Within mBEEF, tetragonal Pd7InGe2 [I4/mmm] is found to have an average DOS within approximately ±0.2 eV of the Fermi level of 0.289 states/eV per atom.
Within OFR2, Ta substituting for Nb in SnNb2O6 [C2/c] (1 in 8) (remark: doubtful: it includes the strain energy of another functional's geometry) is found to have a substitution energy E_sub of -0.5 eV.